Simulation summary

| Formula | Space group | System | Theory | Remark | Mean electron effective mass [electron masses] | experiment |
|---|---|---|---|---|---|---|
| ordered CuIn0.75Al0.25O2 | P2/m, #10 | at 6 gigapascals | SCAN | - | 0.52 | - |
| CuAlS2 (copper aluminum disulfide) | R-3m, #166 | - | PBE+D3(BJ) | - | 0.39 | CuAlS2 (I-42d): electron mass = 0.12 m_e (single crystal, exciton reflectivity analysis) |
| ThO2 (thorium dioxide) | Fm-3m, #225 | (001) in-plane biaxial strain of -2% | LDA | doubtful | 1.42 | - |
| AlBN2 | P-4m2, #115 | (100) in-plane biaxial strain of -2% | PBEsol+D3 | - | 0.42 | - |
| LaLuTa2O8 | C2 | +2% biaxial strain in the (001) plane, other dimensions held | PBE | doubtful | 1.62 | - |
| ordered Ga0.25Al0.75P0.5Sb0.5 | P-4m2, #115 | - | PBE | - | 0.14 | - |
| PbMg2SSe2 | P-3m1, #164 | - | LDA | - | 0.31 | - |
| Sr2AlNbO6 (strontium aluminum niobate) | P4/mmm, #123 | [100] axis strained uniaxially by +0.75% | PBE | - | 0.40 | - |